Simulation summary

Calculations on HfCl4 adsorbed on a full inhibitor layer of dichlorodimethylsilane (bound by SiMe2Cl2 + H* → SiC2H6Cl* + HCl; 3.3 per nm²), less one molecule per cell, on amorphous HfO<sub>2</sub> film surface with an areal OH density of 6.7/nm² (supercell area of 1.19 nm²) with transition-state theory on HSE06-D3(BJ)//r2SCAN+rVV10 (remark: not checked against measurements; one patch of a glass that a learned potential made; with estimated vibrations) yield a k<sub>B</sub> T² d ln k<sub>des</sub>/dT for molecular desorption at 250 °C of 1.29 eV, a lg(k<sub>des</sub>/s⁻¹), molecular desorption, T = 150 °C of 2.4, a lg(k<sub>des</sub>/s⁻¹), molecular desorption, T = 250 °C of 5.4 and a lg(k<sub>des</sub>/s⁻¹), molecular desorption, T = 350 °C of 7.4.

With transition-state theory on ωB97M-V//r2SCAN+rVV10, we obtain for the reaction O-H* + GaCl3 → O-GaCl2* + HCl at a full inhibitor layer of aniline (bound by aniline + OH* → C6H6N* + H2O; 4.5 per nm²), less one molecule per cell, on amorphous Al2O3 with 7.2 OH per nm² (1.11 nm² cell, gas at 10 Pa) (remark: not checked against measurements; one patch of a glass that a learned potential made; the slab has a lower form; with estimated vibrations) an activation energy for reaction out of the adsorbed state from the Arrhenius equation at 250 °C of 0.82 eV, a base-10 logarithm of the unimolecular rate constant from the adsorbed state in s⁻¹ at 250 °C of 5.2, a decadic logarithm of the reverse reaction rate constant, k in s⁻¹, at 250 °C of 8.9, a −k<sub>B</sub> d ln k<sub>des</sub>/d(1/T) of the gaseous product at 250 °C of 0.28 eV, a log10 of the rate coefficient for desorption of the gaseous product in s⁻¹ at 250 °C of 12.3 and a log10 of the reactive sticking coefficient at 250 °C of -0.9.

Calculations on the reaction CCTBA → Co2(CO)5(C6H10)* + CO (CCTBA = dicobalt hexacarbonyl tert-butylacetylene) on amorphous SiO<sub>2</sub> film surface with an areal OH density of 4.1/nm² (at a gas pressure of 10 Pa, in a 1.45 nm² simulation cell) with transition-state theory on ωB97M-V//r2SCAN+rVV10 (remark: r2SCAN+rVV10 missed its lab check on sticking probabilities; an approximate top, which may be no true saddle; an unconfirmed saddle; its electronic state is in doubt; one patch of a glass that a learned potential made; the saddle may be that of another motion; the slab has a lower form; with estimated vibrations) yield a log₁₀ of the net reaction rate per surface site (s⁻¹) at 150 °C, side reactions ignored of -5.0, a log₁₀ of the net reaction rate per surface site (s⁻¹) at 250 °C, side reactions ignored of -4.2, a log₁₀ of the net reaction rate per surface site (s⁻¹) at 350 °C, side reactions ignored of -3.6 and a log₁₀ of the net reaction rate per surface site (s⁻¹) at 450 °C, side reactions ignored of -3.1.

With transition-state theory on optB88-vdW//r2SCAN+rVV10, we obtain for tetrakis(tert-butoxo)hafnium adsorbed on a full inhibitor layer of butanethiol (bound by BuSH → C4H9S* + ½ H2; 6.1 per nm²) on pristine W(110) (supercell area of 1.48 nm²) (remark: not checked against measurements; with estimated vibrations) a lg(k<sub>des</sub>/s⁻¹), molecular desorption, T = 150 °C of 11.2.

Calculations on MoCl5 adsorbed on a full inhibitor layer of acetone (bound by acetone → C3H5O* + ½ H2; 3.4 per nm²) on bare TiN(100) surface (at a gas pressure of 10 Pa, in a 1.78 nm² simulation cell) with transition-state theory on optB88-vdW//r2SCAN+rVV10 (remark: not checked against measurements; with estimated vibrations) yield a log₁₀ of the equilibrium fractional surface coverage of the undissociated molecule at 400 °C, reactions excluded of 0.0.

Calculations on the reaction [C4H7O]* + HfCp2Me2 → Me* + [C4H7O]Hf(C5H5)2Me* (HfCp2Me2 = bis(cyclopentadienyl)dimethylhafnium) at a full inhibitor layer of butanal (bound by butanal → C4H7O* + ½ H2; 3.8 per nm²), less one molecule per cell, on bare Ru(0001) (1.57 nm² cell, gas at 10 Pa) with transition-state theory on optB88-vdW//r2SCAN+rVV10 (remark: not checked against measurements; from a constrained structure, not a true saddle; with estimated vibrations) yield a base-10 logarithm of the unimolecular rate constant from the adsorbed state in s⁻¹ at 250 °C of 10.9.

Calculations on the reaction [C6H6N]* + RuCpEt(CO)2 → Et* + [C6H6N]Ru(C5H5)(CO)2 (RuCpEt(CO)2 = dicarbonyl(cyclopentadienyl)(ethyl)ruthenium) at a full inhibitor layer of aniline (bound by aniline → C6H6N* + ½ H2; 5.4 per nm²), less one molecule per cell, on pristine Cu(111) (at a gas pressure of 10 Pa, in a 1.48 nm² simulation cell) with transition-state theory on r2SCAN+rVV10 (remark: not checked against measurements; a lower path may exist; a surface atom is drawn up, over an unknown barrier; from a constrained structure, not a true saddle; with estimated vibrations) yield a base-10 logarithm of the Arrhenius A factor for reaction from the adsorbed precursor state in s⁻¹ at 250 °C of 12.2 and a base-10 logarithm of the unimolecular rate constant from the adsorbed state in s⁻¹ at 250 °C of -30.2.

Calculations on the reaction HfCl4 → HfCl3* + Cl* at a full inhibitor layer of aniline (bound by aniline + OH* → C6H6N* + H2O; 3.3 per nm²), less one molecule per cell, on hydroxylated hexagonal La2O3(0001), with 10.0 OH per nm² (1.20 nm² cell) with r2SCAN+rVV10 (remark: not checked against measurements; from a constrained structure, not a true saddle; the inhibitors move aside, over an unknown barrier; the slab has a lower form; the surface has many forms, and lower ones may exist) yield an E<sub>TS</sub> relative to the separated reactants of -1.34 eV, an activation energy from the adsorbed state of 0.39 eV and a ΔE<sub>TS</sub>, inhibited minus uninhibited surface, each at its best site of 1.85 eV.